{"compound": "monoclinic Hf5ZrC6", "space_group": "C2/m", "method": "SCAN", "density of states within about 0.4 eV of the Fermi level [states/eV per atom]": 0.131}
{"compound": "orthorhombic NiCuSrAs2", "space_group": "F222", "method": "DFT (PBE)", "density of states within about 0.4 eV of the Fermi level [states/eV per atom]": 0.465, "energy of mixing from SrNi2As2 and SrCu2As2 in the I4/mmm structure [meV/atom]": 9.912}
{"compound": "rhombohedral ruthenium aluminide (RuAl)", "space_group": "R-3m", "system": "neutral Ru on the Al site (Ru_Al), 32-atom supercell at -1.5% (111) epitaxial strain", "method": "DFT (PBEsol)", "density of states within about 0.4 eV of the Fermi level [states/eV per atom]": 0.794}
{"compound": "rhombohedral ordered Sn0.125Ge0.875", "space_group": "R3m", "system": "Ga on the Sn site (Ga_Sn), 1-in-4 replacement", "method": "GFN1-xTB (tight binding)", "density of states within about 0.4 eV of the Fermi level [states/eV per atom]": 0.117}
{"compound": "orthorhombic titanium monosilicide (TiSi)", "space_group": "Cmmm", "method": "DFT (PBE)", "density of states within about 0.4 eV of the Fermi level [states/eV per atom]": 0.582}
{"compound": "rock salt yttrium antimonide", "space_group": "Fm-3m", "system": "La on the Y site (La_Y), 1-in-16 replacement", "method": "WC", "density of states within about 0.4 eV of the Fermi level [states/eV per atom]": 0.160}
{"compound": "C14 Laves phase Fe2Ta", "method": "r2SCAN meta-GGA", "density of states within about 0.4 eV of the Fermi level [states/eV per atom]": 0.899, "spin polarisation near the Fermi level [%]": 18.78, "largest spin moment on one atom [μB]": 2.422}
{"compound": "rhombohedral Co2Ta", "space_group": "R-3m", "system": "biaxially strained by +1% in the (111) plane", "method": "DFT (PBEsol)", "density of states within about 0.4 eV of the Fermi level [states/eV per atom]": 1.408, "spin polarisation near the Fermi level [%]": -11.80, "largest spin moment on one atom [μB]": 0.377}
{"compound": "ε-ZrH2", "space_group": "I4/mmm", "method": "r2SCAN meta-GGA", "density of states within about 0.4 eV of the Fermi level [states/eV per atom]": 0.226}
{"compound": "SnGe3", "space_group": "P3m1", "method": "r²SCAN+rVV10", "density of states within about 0.4 eV of the Fermi level [states/eV per atom]": 0.076}
{"compound": "Zr4CN3", "space_group": "Cmmm", "system": "O substituting for N (site 2 of 2), 1 in 12", "method": "DFT (PBE)", "density of states within about 0.4 eV of the Fermi level [states/eV per atom]": 0.293}
{"compound": "hexagonal Al9Fe2Ba", "space_group": "P6/mmm", "method": "DFT (PBE)", "remark": "doubtful", "density of states within about 0.4 eV of the Fermi level [states/eV per atom]": 0.532}
{"compound": "orthorhombic Nb2CN", "space_group": "Pmmn", "method": "r2SCAN meta-GGA", "density of states within about 0.4 eV of the Fermi level [states/eV per atom]": 0.391}
{"compound": "cubic sulphur (S)", "space_group": "Pm-3m", "method": "r²SCAN+D4", "density of states within about 0.4 eV of the Fermi level [states/eV per atom]": 0.436}
{"compound": "titanium(IV) sulfide (TiS2)", "system": "Al on the Ti site (Al_Ti) in a sheet, with 25% aluminum", "method": "GFN1-xTB (tight binding)", "density of states within about 0.4 eV of the Fermi level [states/eV per atom]": 0.488}
{"compound": "orthorhombic MnTiSrBaO6", "space_group": "Pmmm", "method": "DFT (PBEsol)", "remark": "doubtful", "density of states within about 0.4 eV of the Fermi level [states/eV per atom]": 0.085, "spin polarisation near the Fermi level [%]": 85.63}